Computed values

With r2SCAN meta-GGA, we obtain for a Si–Ta defect pair (SiHf–TaHf) in monoclinic HfO2 (P21/c, #14) (in the q = +1 charge state) a 2-atom average of the O net atomic charge (Bader) at 1.6 Å from the defect center of -1.27 e, a net atomic charge from Bader analysis for one O atom 2.0 Å from the center of the defect of -1.49 e, a 2-atom average of the O net atomic charge (Bader) at 2.4 Å from the defect center of -1.48 e, a net atomic charge from Bader analysis for one O atom 2.7 Å from the center of the defect of -1.32 e, a net atomic charge from Bader analysis for one O atom 2.8 Å from the center of the defect of -1.33 e and a net atomic charge from Bader analysis for one O atom 3.1 Å from the center of the defect of -1.26 e. Calculations on an O atom (in C4H13HfN2O; bonded to H and Hf; accepting an H bond from O) of the adsorbed product of the step O-Hf(NMe2)3* + H2O → O-Hf(NMe2)2(OH)* + HNMe2 (earlier: Hf(NMe2)4 binds at O-H and loses NMe2 as HNMe2) on hydroxylated hexagonal La2O3(0001), with 10.0 OH per nm² (coverage 0.83 per nm²) with r2SCAN on r2SCAN+rVV10 geometries (remark: one of several forms of this termination; the surface is metastable, as it has a lower form; the product may have lower forms; a little less sure, as it converged slowly) yield a Bader charge on core-ionised O, counting the hole's positive charge of -0.81 e and a Bader electrons gained by the adsorbate upon core-hole creation (overestimates the charge transfer) of 0.19. With r2SCAN meta-GGA, we obtain for a Ca–Hf defect pair (CaZr–HfZr) in monoclinic ZrO2 (in the q = -2 charge state) a Bader charge of one O atom 4.1 Å from the defect center (higher value of the 2 types at that distance) of -1.29 e and a net atomic charge from Bader analysis for one Zr atom 4.3 Å from the center of the defect of 2.64 e. With r2SCAN on r2SCAN+rVV10 geometries, we obtain for a surface O atom (bonded to Si, and to Sr of the adsorbate; 0.3 Å below the adsorbate-free surface's top heavy atom) beside reacted Sr(C5Me5)2 (split into C10H15Sr (on O) and C10H16 (with H from the slab, with no bond to the surface)) on α-cristobalite SiO2(101) slab with single (Q3) silanols at a coverage of 4.9 nm⁻² (surface concentration Γ = 0.61 nm⁻²) (remark: other products may be lower) a ground-state q_Bader(O) of -1.58 e and a Bader charge on core-ionised O, counting the hole's positive charge of -0.87 e.